Calculations on the C interstitial in baddeleyite-type HfO2 (under the most favourable growth conditions for the dopant, Δμ_C = 0 eV relative to the elemental phase) with r2SCAN with HSE06 band edges (remark: a lower state may be missing; not checked against measurements) yield a formation energy with Fermi level at valence band top (charge +3) of -2.15 eV, a formation energy with Fermi level at valence band top (charge +2) of -0.95 eV, a formation energy with Fermi level at valence band top (charge +1) of 2.37 eV, a formation energy with Fermi level at valence band top (charge 0) of 5.91 eV and a formation energy with Fermi level in mid gap of 4.73 eV.
With r2SCAN with HSE06 band edges + a hydrogenic model with r2SCAN's band mass, we obtain for the Mg interstitial in Ge-I (under the most favourable growth conditions for the dopant, Δμ_Mg = -0.53 eV relative to the elemental phase) (remark: an unsure finite-size correction; a lower state may be missing; not checked against measurements) a formation energy with Fermi level at valence band top (charge +1) of 2.41 eV and a formation energy with Fermi level at valence band top (charge 0) of 3.17 eV.
With hybrid DFT (HSE06), we obtain for P on the O site in quartz-type GeO2 (chemical potentials referenced to the elemental phases) (remark: not checked against measurements) a formation energy with Fermi level at valence band top (charge -1) of 9.25 eV.
Calculations on the Na interstitial in As2Se3 (C2/m) (under the most favourable growth conditions for the dopant, Δμ_Na = -2.15 eV relative to the elemental phase) with r2SCAN+rVV10 with HSE06 band edges + a hydrogenic model with r2SCAN's band mass (remark: a lower state may be missing; not checked against measurements) yield a formation energy with Fermi level at valence band top (charge 0) of 1.22 eV.
Calculations on the K interstitial in GaInZnO4 (R3m) (under the most favourable growth conditions for the dopant, Δμ_K = -1.24 eV relative to the elemental phase) with r2SCAN with HSE06 band edges (remark: a lower state may be missing; not checked against measurements) yield a formation energy with Fermi level at valence band top (charge +1) of 1.52 eV and a formation energy with Fermi level in mid gap of 3.04 eV.
With r2SCAN with HSE06 band edges, we obtain for Ag on the Si site in ordered Ge0.25Si0.75 (P-4m2) (ordered alloy, Wyckoff position 2g with 2 Si and 2 Ge neighbors at an average distance of 2.38 Å, most favorable growth conditions for this defect, Δμ_Ag = 0 eV, Δμ_Si = 0 eV) (remark: the defect may not keep this charge in a larger cell; not checked against measurements) a formation energy with Fermi level at valence band top (charge -2) of 4.63 eV.
With r2SCAN with HSE06 band edges, we obtain for the C interstitial in alpha-AlF3 (under the most favourable growth conditions for the dopant, Δμ_C = 0 eV relative to the elemental phase) (remark: a lower state may be missing; the guest may have taken a host atom's site; an unsure finite-size correction; not checked against measurements) a formation energy with Fermi level at valence band top (charge +4) of -6.43 eV.
With hybrid DFT (HSE06), we obtain for K on the C site in 4H-SiC (P63mc) (Wyckoff position 2b, coordinated by 4 Si at an average distance of 1.88 Å, chemical potentials referenced to the elemental phases (Δμi = 0)) (remark: a lower state may be missing; an unsure finite-size correction; not checked against measurements) a formation energy with Fermi level at valence band top (charge +5) of 6.31 eV.
With r2SCAN with HSE06 band edges, we obtain for As on Al's site in alpha-Al2O3 (R-3c) (in the growth that favours it most, with chemical potentials relative to the elements of -0.95 eV for As and -5.99 eV for Al) (remark: an unsure finite-size correction; not checked against measurements) a formation energy with Fermi level at valence band top (charge -3) of 23.73 eV and a formation energy with Fermi level at valence band top (charge -4) of 31.11 eV.
With r2SCAN with HSE06 band edges, we obtain for Sn on the Zr site in zircon (ZrSiO4) (at the chemical-potential limit giving the lowest formation energy, Δμ(Sn) = -3.41 eV, Δμ(Zr) = -9.29 eV (elemental references)) (remark: not checked against measurements) a formation energy with Fermi level at valence band top (charge 0) of 0.84 eV, a formation energy with Fermi level at valence band top (charge -1) of 5.95 eV, a formation energy with Fermi level at valence band top (charge -2) of 10.94 eV and a formation energy with Fermi level in mid gap of 0.84 eV.
With r2SCAN with HSE06 band edges, we obtain for the Ti interstitial in rhombohedral YOF (R-3m) (under the most favourable growth conditions for the dopant, Δμ_Ti = 0 eV relative to the elemental phase) (remark: a lower state may be missing; an unsure finite-size correction; not checked against measurements) a formation energy with Fermi level at valence band top (charge +4) of -9.98 eV and a formation energy with Fermi level at valence band top (charge +3) of -7.83 eV.
Calculations on the P interstitial in ordered Sc0.125Al0.875N (Cm) (atomically ordered alloy, growth limit most favourable to defect formation, phosphorus chemical potential of -0.12 eV measured from the element) with r2SCAN with HSE06 band edges (remark: a lower state may be missing; the host itself is unstable; the chemical potentials are unsure; not checked against measurements) yield a formation energy with Fermi level at valence band top (charge 0) of 5.91 eV and a formation energy with Fermi level at valence band top (charge -1) of 9.56 eV.